We ran HSE06 hybrid DFT on Ag2GeLa2Mg2Si3 [C2, no. 5] and found that its formation energy is -0.53 eV per atom.
We ran rev-vdW-DF2 on B2Co4GeLa2Si [Amm2, no. 38] (remark: doubtful: it includes the strain energy of another functional's geometry) and found that its formation energy is -0.54 eV per atom.
When CoSe2Zr6 [P-62m, no. 189] is calculated with MACE-MPA-0 (machine-learned potential), the formation energy is -0.70 eV per atom.
We ran vdW-DF-C09 on InPd7 [I4/mmm, no. 139] (remark: doubtful: it includes the strain energy of another functional's geometry) and found that its formation energy is -0.23 eV per atom.
When Cu2PSr [I-4m2, no. 119] is calculated with DFT-LDA (remark: doubtful: it includes the strain energy of another functional's geometry), the formation energy is -0.41 eV per atom.
We ran TM on HfN2Nb [Pmm2, no. 25] and found that its formation energy is -1.37 eV per atom.
When CaGa2Mg2 [I4/mmm, no. 139] is calculated with DFT-LDA, the formation energy is -0.35 eV per atom.
When Co2FeSn3 [Cmmm, no. 65] is calculated with DFT (PBEsol) (remark: not the ground state), the formation energy is -0.10 eV per atom.
We ran GAM on Ga2LiRbS4 [I-4, no. 82] and found that its formation energy is -0.85 eV per atom.
When ScZrTi2P2 [I4mm] is calculated with r2SCAN meta-GGA, the formation energy is -1.27 eV per atom.
When CuMg5 [P-62m, no. 189] is calculated with LAK, the formation energy is 0.01 eV per atom.
We ran rVV10 on S4Se6Sn3Ti2 [P3m1, no. 156] and found that its formation energy is -0.67 eV per atom.